Formula; System; Functional; Result
gas-phase protolysis ScCp2Cl + N2H4 → Sc(NH2NH)CpCl + CpH; -; ωB97X-D3(BJ); "r_Sc–N (new bond in product 1) 1.98 angstrom; Mayer bond order (MBO) of the newly formed Sc–N bond in the first product 1.25; first product's Hirshfeld charge on scandium 0.50 e; d(H–C) of the new bond in the second product 1.11 angstrom; BO_Mayer(H–C) of the new bond in product 2 0.92"
product complex of the gas-phase ligand exchange Sc(Me-amd)Cp2 + AlCl3 → ScCp2Cl + Al(Me-amd)Cl2; "singlet; Me-amd: N,N'-dimethylacetamidinate"; ωB97X-D3(BJ); "r(Sc–N) of the scissile bond 4.37 angstrom; MBO of the Sc–N bond that breaks in the reaction 0.00; r(Al–Cl) of the scissile bond 2.34 angstrom; MBO of the Al–Cl bond that breaks in the reaction 0.56; d(Sc–Cl) for the bond formed by the reaction 2.54 angstrom; Mayer bond order (MBO) of the Sc–Cl bond created during the reaction 0.61"